Calculated properties

| compound | symmetry | functional | result | observed |
|---|---|---|---|---|
| SmPd₂Si₂ | I4/mmm | DFT (r2SCAN) | density 8.02 g/cc; energy relative to competing phases -72 meV atom⁻¹; N(EF) 0.43 per eV per atom | - |
| Ac3Mg3Ni2Zn | P-62m | DFT (r2SCAN) | density 6.90 g/cc; E_coh 3.13 eV/atom; N(EF) 0.626 per eV per atom | - |
| K₂PdF₆ (potassium hexafluoropalladate(IV)) | P3̄m1 | r2SCAN+rVV10 | density 3.94 g/cc; energy relative to competing phases -121 meV atom⁻¹; E_coh 3.66 eV/atom | - |
| LiPt₂Ga | Fm3̄m | DFT-PBE | density 13.94 g/cc; energy relative to competing phases -90 meV atom⁻¹; E_coh 4.54 eV/atom; N(EF) 0.55 per eV per atom | - |
| ZnInIO₆ | P321 | r2SCAN+rVV10 | density 6.42 g/cc; energy relative to competing phases -85 meV atom⁻¹; E_coh 3.69 eV/atom | - |
| ErRh₃B₂ | P6/mmm | DFT (r2SCAN) | density 10.63 g/cc; energy relative to competing phases -2 meV atom⁻¹; N(EF) 0.37 per eV per atom | - |
| GdPt | Pnma | DFT (r2SCAN) | density 12.94 g/cc; energy relative to competing phases -94 meV atom⁻¹; E_coh 6.13 eV/atom; N(EF) 0.53 per eV per atom | - |
| FeAsP₃ | C2/c | r2SCAN+rVV10 | density 5.00 g/cc; energy relative to competing phases 60 meV atom⁻¹; E_coh 3.99 eV/atom | - |
| BaLa₂Al₂Si₂ | Imm2 | DFT (r2SCAN) | density 4.53 g/cc; E_coh 4.37 eV/atom; N(EF) 0.521 per eV per atom | - |
| MnP-type RhSb | - | DFT-PBEsol | density 10.23 g/cc; N(EF) 0.38 per eV per atom | density = 10.27 g/cm³ (MnP type, bracketed value, consistent with X-ray cell) |
| tetragonal YOCl | P4/nmm | DFT (r2SCAN) | density 4.59 g/cc; energy relative to competing phases 17 meV atom⁻¹; E_coh 6.18 eV/atom | - |
| NiV₂S₄ | C2/m | DFT (r2SCAN) | density 4.26 g/cc; energy relative to competing phases 10 meV atom⁻¹; E_coh 4.71 eV/atom; N(EF) 0.22 per eV per atom | - |
| 2H-silicon carbide | - | r2SCAN+rVV10 | density 3.23 g/cc; energy relative to competing phases -319 meV atom⁻¹; E_coh 6.58 eV/atom | density = 3.2 g/cm³ (2H wurtzite, single crystal, X-ray density, X-ray diffraction); SiC (phase not stated): cohesive energy = 6.15 eV per atom |
| YRu₂ | Fd3̄m | DFT (r2SCAN) | density 9.13 g/cc; energy relative to competing phases 28 meV atom⁻¹; E_coh 5.86 eV/atom; N(EF) 0.88 per eV per atom | - |
| Ti2VB2C2 | R3m | DFT (r2SCAN) | density 5.01 g/cc; energy relative to competing phases 45 meV atom⁻¹; E_coh 6.84 eV/atom; N(EF) 0.44 per eV per atom | - |
| LiCaH₃ | Pm3̄m | DFT (r2SCAN) | density 1.77 g/cc; E_coh 2.69 eV/atom | - |
| scheelite SrWO4 | I41/a | DFT (r2SCAN) | density 6.33 g/cc; energy relative to competing phases -118 meV atom⁻¹; E_coh 6.39 eV/atom | density = 6.354 g/cm³ (scheelite) |
| CaBeF₄ (calcium fluoroberyllate) | I4₁/a | DFT (r2SCAN) | density 3.20 g/cc; energy relative to competing phases 12 meV atom⁻¹; E_coh 5.46 eV/atom | - |
| TlCuSb₂Se₄ | R3m | DFT (r2SCAN) | density 6.51 g/cc; energy relative to competing phases 40 meV atom⁻¹; E_coh 2.93 eV/atom | - |
| NaBaH₃ | Pm3̄m | r2SCAN+rVV10 | density 3.59 g/cc; energy relative to competing phases 27 meV atom⁻¹; E_coh 2.56 eV/atom | - |
| Na₃ScV₂O₈ | C2/m | DFT (r2SCAN) | density 3.12 g/cc; energy relative to competing phases 1 meV atom⁻¹; E_coh 5.54 eV/atom | - |
| PbSn(BO₃)₂ | R3̄ | r2SCAN+rVV10 | density 6.15 g/cc; energy relative to competing phases 10 meV atom⁻¹; E_coh 5.82 eV/atom | - |
| Zn₄B₆O₁₃ | I4̄3m | DFT (r2SCAN) | density 4.27 g/cc; energy relative to competing phases -51 meV atom⁻¹; E_coh 5.78 eV/atom | - |
| NbS3 | P21/m | optB86b-vdW | density 4.33 g/cc; energy relative to competing phases 38 meV atom⁻¹; N(EF) 0.30 per eV per atom | NbS3 (distorted ZrSe3 type, P-1): density = 4.143 g/cm³ |
| Al4GeAs4O18 | Cmm2 | DFT (r2SCAN) | density 5.26 g/cc; energy relative to competing phases 20 meV atom⁻¹; E_coh 5.11 eV/atom | - |
| InPO₄ (indium phosphate) | I4₁/amd | DFT (r2SCAN) | density 5.28 g/cc; energy relative to competing phases 38 meV atom⁻¹; E_coh 5.07 eV/atom | InPO4 (orthorhombic, Cmcm): density = 4.9 g/cm³ (298 K) |
| LaPtSi | I41md | DFT (r2SCAN) | density 9.02 g/cc; energy relative to competing phases -62 meV atom⁻¹; E_coh 6.00 eV/atom; N(EF) 0.63 per eV per atom | - |
| m-lanthanum vanadate | - | DFT (r2SCAN) | density 5.04 g/cc; energy relative to competing phases 10 meV atom⁻¹; E_coh 6.60 eV/atom | - |
| Na₂ZnO₂ | Pbcn | DFT (r2SCAN) | density 3.68 g/cc; energy relative to competing phases -2 meV atom⁻¹; E_coh 3.40 eV/atom | - |
| Hf₃PbB | Pm3̄m | r2SCAN+rVV10 | density 12.99 g/cc; energy relative to competing phases 131 meV atom⁻¹; E_coh 6.22 eV/atom; N(EF) 0.51 per eV per atom | - |
| LaRhSi | P4/nmm | r2SCAN+rVV10 | density 7.13 g/cc; energy relative to competing phases 43 meV atom⁻¹; E_coh 5.95 eV/atom; N(EF) 0.58 per eV per atom | - |
| DyH2 | Fm-3m | DFT (r2SCAN) | density 7.86 g/cc; N(EF) 0.21 per eV per atom | density = 7.76 g/cm³ (fluorite) |